Simulation summary

Formula & System & Theory & Remark & Result \\
\hline
Langmuir–Hinshelwood step cyclo[CCCH$_{2}$CHCCHCHCH](a) + O(a) → cyclo[CCCHCHCCHCHCH](a) + OH(a) over Rh(100) & - & harmonic transition-state theory on r2SCAN+rVV10//rev-vdW-DF2 & the same calculation in rev-vdW-DF2 missed its lab check on barriers & log10 of the forward rate constant in s⁻¹ at 200 °C, per site at unit coverages 0.7; log10 of the forward rate constant in s⁻¹ at 300 °C, per site at unit coverages 2.8; log10 of the forward rate constant in s⁻¹ at 400 °C, per site at unit coverages 4.2; log10 of the reverse rate coefficient in s⁻¹ per surface site at 300 °C, for unit coverages of the reacting species 3.1 \\
Ir(acac)3* ⟶ Ir(CH$_{3}$C(O)CC(CH$_{3}$)O)(acac)2* + H* over Ir(211) at a precoverage of 5.5 O nm⁻² & 1.82 nm² cell, acac: acetylacetonate & harmonic transition-state theory on RPBE//rev-vdW-DF2 & the layer rearranges into a higher form than its reference, and a lower one may exist; the search may have missed a lower arrangement of the layer; may be too fast, as any rise to the separated fragments isn't counted; the reactant is unbound in this method, so this means little & log10 k$_{fwd}$ (s⁻¹) at 200 °C 2.3; log10 k$_{fwd}$ (s⁻¹) at 300 °C 4.2; log10 k$_{fwd}$ (s⁻¹) at 400 °C 5.6 \\
CH$_{3}$CH(CH$_{3}$)OH* → CH$_{3}$C(CH$_{3}$)OH* + H* on Ru(0001) at a MeCp precoverage of 1.9 nm⁻² & 1.59 nm² surface supercell & harmonic transition-state theory on RPBE//rev-vdW-DF2 & may be too fast, as any rise to the separated fragments isn't counted; the reactant is unbound in this method, so this means little & log10 k$_{fwd}$ (s⁻¹) at 200 °C 0.0; log10 k$_{fwd}$ (s⁻¹) at 300 °C 2.2; log10 k$_{fwd}$ (s⁻¹) at 400 °C 3.8 \\